DFT results

* rhombohedral Ga2MgSiO6 (space group #146): DFT (PBEsol) formation energy -2.35 eV per atom